Calculated properties

[LDA] W3Nb in Pm-3n (remark: doubtful): density of states within about 0.2 eV of the Fermi level = 0.667 states/eV per atom
[SCAN+rVV10] Y4AgGa in P4/mmm: density of states within about 0.2 eV of the Fermi level = 1.238 states/eV per atom
[mBEEF] BaTaO3 in Pm-3m, on the lattice of BaScO3: density of states within about 0.2 eV of the Fermi level = 0.271 states/eV per atom
[LDA] Sc3NiAu2 in P4/mmm: density of states within about 0.2 eV of the Fermi level = 0.809 states/eV per atom
[PBEsol] Ti3Mo3Al2 in Pmm2, on the lattice of W3Mo3Al2: density of states within about 0.2 eV of the Fermi level = 1.290 states/eV per atom
[PBEsol] Mo2GaC MAX phase: density of states within about 0.2 eV of the Fermi level = 0.553 states/eV per atom
[PBEsol] Sn2CSi5 in P-42m: density of states within about 0.2 eV of the Fermi level = 0.328 states/eV per atom
[MS2] BaIr2P2 in I4/mmm, on the lattice of BaIr2As2: density of states within about 0.2 eV of the Fermi level = 0.531 states/eV per atom
[r2SCAN] TiPdGe in P-62m, +3.6% biaxial strain in the (0001) plane: density of states within about 0.2 eV of the Fermi level = 0.372 states/eV per atom, energy relative to the unstrained cell = 19.39 meV/atom, mean in-plane stress, positive in tension = 5.093 GPa
[MS-PBEl] Hf2Nb2VN5 in P3m1: density of states within about 0.2 eV of the Fermi level = 0.345 states/eV per atom
[r2SCAN] BaGa3Mg in I4mm: density of states within about 0.2 eV of the Fermi level = 0.419 states/eV per atom
[LDA] Ni2AuAl in P4/mmm (remark: doubtful: the average over energy may be far from the value at the Fermi level itself, and can even change the other way): density of states within about 0.2 eV of the Fermi level = 0.355 states/eV per atom, mean Fermi velocity = 2.695 10⁵ m/s
[HSE06] Ta2Mo in P-3m1: density of states within about 0.2 eV of the Fermi level = 0.812 states/eV per atom, shear modulus (Hill average) = 45.59 GPa, Young's modulus (Hill average) = 128.3 GPa, elastic constant C11 = 278.5 GPa, elastic constant C12 = 189.9 GPa, elastic constant C13 = 216.9 GPa
[HSEsol+SOC] Hf2V3Pt in R-3m, -1.5% uniaxial strain along [0001]: density of states within about 0.2 eV of the Fermi level = 0.637 states/eV per atom, energy relative to the unstrained cell = 3.061 meV/atom, uniaxial stress, positive in tension = -3.987 GPa
[optB86b-vdW] Nb8Tl in Fmmm, on the lattice of Nb8Al: density of states within about 0.2 eV of the Fermi level = 0.906 states/eV per atom
[v2-sregTM] AuInTe4 in C2/m, +3% biaxial strain in the (001) plane: density of states within about 0.2 eV of the Fermi level = 0.565 states/eV per atom
[optB86b-vdW] Mo3S2Se4 in P-3m1: density of states within about 0.2 eV of the Fermi level = 0.396 states/eV per atom
[WC+SOC] YPtP in P-6m2: density of states within about 0.2 eV of the Fermi level = 0.393 states/eV per atom, mean Fermi velocity = 5.280 10⁵ m/s
[r2SCAN] ZrNbAlC in P-6m2: density of states within about 0.2 eV of the Fermi level = 0.371 states/eV per atom, energy relative to the P63mc structure = 5.14 meV/atom
[LDA] TiIrRhIn in I-4m2: density of states within about 0.2 eV of the Fermi level = 0.301 states/eV per atom, mean Fermi velocity = 6.398 10⁵ m/s
[MS2] Pd2GaSi in P4/mmm: density of states within about 0.2 eV of the Fermi level = 0.302 states/eV per atom, mean Fermi velocity = 8.273 10⁵ m/s
[r2SCAN] Hf4AuN2S in P-6m2: density of states within about 0.2 eV of the Fermi level = 0.329 states/eV per atom
[PBEsol] Ti6InSi in P-6m2: density of states within about 0.2 eV of the Fermi level = 0.840 states/eV per atom
[HISS] Ag2Al in P21/m: density of states within about 0.2 eV of the Fermi level = 0.190 states/eV per atom